DFT results

Q: What does r²SCAN+rVV10 give for a neutral vacant O site (4-fold site) in barium tantalum oxide (BaTa<sub>2</sub>O<sub>6</sub>) (P4/mmm) (supercell size: 36 atoms, reference: pure elements)?
A: The energy of formation is 6.78 eV.

Q: What does HSE06 give for a (110)-oriented surface of zirconium gallium nitride (Zr<sub>3</sub>GaN) (Cmcm) (slab thickness = 9.7 Å)?
A: The work function φ is 3.24 eV.

Q: What does PBEsol give for barium gallium aluminum telluride (BaGaAlTe<sub>4</sub>) (P4/nbm)?
A: The theoretical minimum direct energy gap is 0.784 eV.

Q: What does PET-OMAD-S (machine-learned potential) give for intermetallic Ru<sub>2</sub>PtAg (R3m) (remark: without LO-TO splitting)?
A: The maximum zone-center phonon frequency (no LO-TO splitting) is 275 cm⁻¹.

Task: estimate the PBEsol result for Cd substituting for Al in monoclinic AlNbO<sub>4</sub> (1/6 substitution).
Answer: total spin moment per cell 1 μB and highest spin magnetic moment among all atomic sites 0.281 μB

Q: What does PBEsol give for a neutral P-on-Sb antisite defect in La<sub>4</sub>SbP<sub>2</sub>Se (P2/m) (supercell size: 32 atoms, reference: pure elements)?
A: The energy of formation is -0.72 eV.

Q: What does PET-OMat-S (machine-learned potential) give for Na substituting for Li in RbLiZnO2 (I-4m2) (1 in 5)?
A: The substitution energy E<sub>sub</sub> is 1.58 eV.

Task: estimate the HSE06 result for Se substituting for As (next to 1 Al and 3 Ga) in Ga<sub>3</sub>Al<sub>2</sub>As<sub>3</sub>Sb<sub>2</sub> (Cm) (1/9 substitution).
Answer: theoretical largest spacing between adjacent energy levels near the Fermi level 1.269 eV and theoretical E<sub>LUMO</sub> − E<sub>HOMO</sub> 0.000 eV

Task: estimate the PET-MAD-S 1.6 (machine-learned potential) result for a neutral C-on-N antisite defect in Ti<sub>8</sub>C<sub>3</sub>N<sub>2</sub> (C2/m) (supercell size: 26 atoms, reference: pure elements).
Answer: energy of formation 2.13 eV

Q: What does PBEsol give for Zr substituting for W (next to 6 Si, 2 Ti and 4 W) in tungsten titanium vanadium silicide (W<sub>2</sub>Ti<sub>3</sub>V<sub>3</sub>Si<sub>8</sub>) (Pmm2) (1/4 substitution)?
A: The substitution energy E<sub>sub</sub> is -0.28 eV.

Q: What does r²SCAN give for a (10-10)-oriented surface of ytterbium gold antimonide (YbAuSb) (P6<sub>3</sub>mc) (slab thickness = 16.1 Å)?
A: The theoretical VBM–CBM gap is 0.00 eV.

Task: estimate the r²SCAN result for a (100)-oriented surface of intermetallic Fe<sub>3</sub>Co<sub>2</sub>Pt<sub>4</sub> (C2/m) (slab thickness = 7.9 Å).
Answer: theoretical VBM–CBM gap 0.00 eV

Q: What does SevenNet-0 (machine-learned potential) give for a (0001)-oriented surface of intermetallic Ni<sub>3</sub>Fe (P6<sub>3</sub>/mmc) (slab thickness = 8.0 Å)?
A: The specific surface energy is 1.67 J/m2.

Task: estimate the PET-OMat-S (machine-learned potential) result for As substituting for Si (next to 6 Co, 1 Fe and 6 Si) in iron cobalt silicide (FeCo<sub>3</sub>Si<sub>4</sub>) (R3) (1/16 substitution).
Answer: substitution energy E<sub>sub</sub> 1.40 eV

Q: What does HSE06 give for copper vanadium oxide (Cu<sub>3</sub>V<sub>2</sub>O<sub>8</sub>) (P2<sub>1</sub>/c) (remark: not the ground state; doubtful: it includes the strain energy of another functional's geometry)?
A: The formation energy is -1.67 eV/atom.

Q: What does HSE06 give for ScGeSe (P4/nmm) (remark: doubtful)?
A: The average DOS within approximately ±0.4 eV of the Fermi level is 0.240 states/eV per atom.

Task: estimate the PBEsol result for titanium indium nitride (Ti<sub>2</sub>InN) (P6<sub>3</sub>/mmc).
Answer: average DOS within approximately ±0.4 eV of the Fermi level 0.530 states/eV per atom

Q: What does optPBE-vdW give for CdHg<sub>3</sub>Se<sub>3</sub>Te (R3m)?
A: The theoretical E<sub>LUMO</sub> − E<sub>HOMO</sub> is 0.000 eV.

Q: What does r²SCAN give for intermetallic Nb<sub>2</sub>Ni<sub>7</sub> (C2/m)?
A: The cell parameter a is 4.538 Å, the cell length b is 7.999 Å, the unit-cell edge length c is 6.169 Å, the density is 9.266 g/cm3, the mean NN distance is 2.382 Å and the angle between the a and c axes of the conventional cell is 107.2 degrees.

Q: What does BEEF-vdW give for a neutral vacant Sc site (site 1 of 2) in intermetallic Sc<sub>3</sub>HfZn<sub>4</sub> (P4/mmm) (supercell size: 32 atoms, reference: pure elements) (remark: doubtful: it includes the strain energy of another functional's geometry)?
A: The energy of formation is 1.83 eV.

Task: estimate the HSE06 result for Pd substituting for Ru (8-fold site) in tungsten ruthenium silicide (WRu<sub>5</sub>Si<sub>4</sub>) (P4/mmm) (10% Pd-doped).
Answer: average DOS within approximately ±0.4 eV of the Fermi level 0.241 states/eV per atom

Task: estimate the SevenNet-l3i5 (machine-learned potential) result for a neutral vacant W site (site 1 of 5) in intermetallic W<sub>5</sub>Mo<sub>3</sub> (Pmm2) (tungsten-rich, 32 atoms/cell).
Answer: energy of formation 3.48 eV

Task: estimate the r²SCAN+rVV10 result for Ga substituting for Zn in CaZnIn (P31m) (1 in 9).
Answer: substitution energy E<sub>sub</sub> -0.37 eV

Task: estimate the HSE06+D3(BJ) result for an isolated sheet of MoReS<sub>3</sub>Te (Pm) (5-layer-thick film) (remark: doubtful: the cells may differ in a second way, such as a distortion that only some of them made, so their differences needn't come from the stated change).
Answer: average DOS within approximately ±0.2 eV of the Fermi level 0.477 states/eV per atom

Task: estimate the r²SCAN result for the (001) surface of NiCu (C2/m) (11.5 Å film) (remark: doubtful: it includes the strain energy of another functional's geometry).
Answer: specific surface energy 2.26 J/m2

Q: What does PBEsol give for Hf3ZrNi6 (Cm)?
A: The V/N is 14.7 A^3/atom.

Task: estimate the r²SCAN result for a neutral vacant P site in InB<sub>4</sub>N<sub>4</sub>P (R3m) (supercell size: 40 atoms, reference: pure elements).
Answer: energy of formation 2.34 eV

Task: estimate the PET-OMAD-S (machine-learned potential) result for intermetallic Pd<sub>8</sub>AgZn<sub>2</sub> (C2/m).
Answer: formation energy -0.24 eV/atom

Q: What does SevenNet-0 (machine-learned potential) give for intermetallic Ti<sub>4</sub>VGa<sub>5</sub> (P4/mmm) (remark: without LO-TO splitting)?
A: The maximum zone-center phonon frequency (no LO-TO splitting) is 226 cm⁻¹.

Q: What does B3PW91 give for Mg2CdHgSe4 (I-4)?
A: The theoretical VBM–CBM gap is 2.36 eV.

Q: What does PBEsol give for a neutral vacant Ge site in Hf<sub>4</sub>GeSi (I422) (simulation box of 24 atoms)?
A: The average DOS within approximately ±0.4 eV of the Fermi level is 0.559 states/eV per atom.

Task: estimate the PBEsol result for Mo substituting for Nb in intermetallic NbCu<sub>2</sub> (P6/mmm) (1/12 substitution) (remark: doubtful).
Answer: substitution energy E<sub>sub</sub> 0.88 eV